First-principles data

PBE run on TiGeSi2N4O2 (P1) (remark: doubtful) finished: harmonic mean of the directional hole effective masses = 2.687 m_0
PET-OMAD-S (machine-learned potential) run on ZrTiGe2 (Amm2), (010) surface, 5.8 Å film finished: γ_surf = 1.69 J/m2
PBEsol run on Cu5Zn2 (C2/m) finished: enthalpy of formation = -0.05 eV atom⁻¹
PBEsol run on manganese(II) metaphosphate (P-31m), neutral point defect V_P, 27-atom simulation cell finished: net spin magnetic moment per cell = 10 Bohr magnetons, maximum site-projected spin moment = 2.954 Bohr magnetons
LDA run on BeSiCTe (R3m), 2D sheet, 1-layer slab (remark: doubtful) finished: electron affinity (EA) = 4.90 eV
PBEsol run on W2Mo5(001) (C2/m), 10.3 Å thick layer finished: mean distance to the closest neighbouring atom = 2.609 angstrom, slab thickness d between the centres of the outermost atoms = 9.210 angstrom, smallest interatomic separation = 2.552 angstrom
PBE+D3(BJ) run on NbMoSe4 (Pmmn), 2D sheet, 1-layer slab finished: mean distance to the closest neighbouring atom = 2.555 angstrom, distance between the outermost atomic planes = 3.386 angstrom, cell length a = 3.364 angstrom, b-axis length = 5.830 angstrom
MACE-MPA-0+D3(BJ) (machine-learned potential) run on Sb4SeTe5 (C2/m), point defect Pb_Sb (next to 3 Se and 3 Te), on 1 of 12 sublattice sites finished: substitution energy E_sub = -0.34 eV
MACE-MPA-0+D3(BJ) (machine-learned potential) run on HfZrGe2O8 (I-4) finished: Voigt–Reuss–Hill shear modulus = 94.47 GPa, VRH Young's modulus = 247.9 GPa, elastic constant C11 = 400.2 GPa, elastic constant C12 = 152.7 GPa, elastic constant C13 = 141.4 GPa, elastic constant C33 = 318.6 GPa
LDA run on NaLi6Sc (R-3m), point defect Zn_Li (next to 4 Li, 1 Na and 3 Sc), on 1 of 24 sublattice sites finished: substitution energy E_sub = -0.82 eV
PET-OMat-S (machine-learned potential) run on Ge3N4 (I-43d), Ga substituting for Ge, 1 in 12 finished: substitution energy E_sub = 0.26 eV
PBEsol run on Zr2N (P42/mnm), point defect C_N, on 1 of 8 sublattice sites finished: cell length a = 5.380 angstrom, length of lattice vector c = 3.288 angstrom, ⟨d⟩ from the doped site to its 6 NNs = 2.278 angstrom, per-atom volume change ΔV/V_0 = 0.734 %
vdW-DF-cx run on Ge2STe (Pm), neutral point defect V_S, 32-atom supercell, elemental reference states (remark: doubtful: it includes the strain energy of another functional's geometry) finished: ΔE_f = 2.08 eV
HSE06@PBE run on alpha-BeCl2 (Ibam), Se substituting for Cl, 1 in 20 finished: theoretical largest gap near E_F = 4.370 eV, theoretical HOMO-LUMO energy gap ΔE_HL = 2.296 eV, net spin magnetic moment per cell = 1 Bohr magnetons, maximum site-projected spin moment = 0.370 Bohr magnetons
PBE+D3(BJ)+U run on SnCuO2 (P4mm) finished: V/N = 14.6 Å3/atom
r2SCAN run on BaSr2Sn3O9 (P-3m1) (remark: doubtful: it includes the strain energy of another functional's geometry) finished: energy of mixing ΔE_mix (reference states: BaSnO3 and SrSnO3, both in space group Pm-3m) = 2.191 meV atom⁻¹